First-principles data

According to PBE0-D3(BJ), the gas-phase reaction Lu(OMe)3 → Lu(OMe)2 + OMe has a Lu-O bond length to the leaving ligand in the reactant of 1.989 Å, a total bond order to the leaving ligand (Wiberg-Mayer analysis) of 0.91, a relaxed force constant of the cleaved bond, before cleavage of 321 N/m, a sum of Bader atomic charges over the leaving ligand in the reactant of -0.74 e and a bond snapping energy (electronic, unrelaxed fragments) of 439 kJ/mol. According to PBE0-D3(BJ), the gas-phase reaction Lu(OEt)3 → Lu(OEt)2 + OEt has a Lu-O bond length to the leaving ligand in the reactant of 1.991 Å, a total bond order to the leaving ligand (Wiberg-Mayer analysis) of 0.91, a relaxed force constant of the cleaved bond, before cleavage of 319 N/m, a sum of Bader atomic charges over the leaving ligand in the reactant of -0.74 e and a bond snapping energy (electronic, unrelaxed fragments) of 439 kJ/mol.